At the GGA-PBEsol level, a (100)-oriented PdSeS surface (Pca2_1) (5.8 Å film) shows a surface energy γ of 0.42 J m⁻².
According to PW91, a (100)-oriented PtNiGe2 surface (Pmn2_1) (7.3 Å film) (remark: doubtful: it includes the strain energy of another functional's geometry) has a surface energy γ of 1.19 J m⁻².
At the PET-OMAD-S (machine-learned potential) level, the (110) surface of TiPd2Zn (P4/mmm) (9.1 Å film) shows a surface energy γ of 1.34 J m⁻².
According to vdW-DF-C09, a (100)-oriented tetragonal perovskite strontium hafnium oxide surface (11.4 Å film) (remark: doubtful: it includes the strain energy of another functional's geometry) has a surface energy γ of 1.60 J m⁻².
According to GGA-PBE, a (10-10)-oriented wurtzite boron nitride surface (19.9 Å film) has a surface energy γ of 1.93 J m⁻².
At the GGA-PBEsol level, the (10-10) surface of TiS (P63/mmc) (13.8 Å film) (remark: doubtful: it includes the strain energy of another functional's geometry) shows a surface energy γ of 1.34 J m⁻².
At the GGA-PBEsol level, the (100) surface of TaRuN (P4/nmm) (7.6 Å film) (remark: doubtful: it includes the strain energy of another functional's geometry) shows a surface energy γ of 3.01 J m⁻².
According to PET-OMAD-S (machine-learned potential), the (100) surface of B19 TiPt (Pmma) (13.7 Å film) has a surface energy γ of 1.98 J m⁻².
At the GGA-PBEsol level, a (11-20)-oriented HfZrCN surface (R3m) (8.1 Å film) shows a surface energy γ of 3.34 J m⁻².
At the GGA-PBEsol level, a (101)-oriented BaCu2As2 surface (I4/mmm) (7.9 Å film) shows a surface energy γ of 0.65 J m⁻².
According to CHGNet 0.3.0 (machine-learned potential), the (010) surface of dilithium cuprate (Li2CuO2) (Immm) (7.2 Å film) has a surface energy γ of 0.50 J m⁻².
At the PET-OMAD-S (machine-learned potential) level, a (11-20)-oriented Ti2CN surface (R-3m) (6.0 Å film) shows a surface energy γ of 3.46 J m⁻².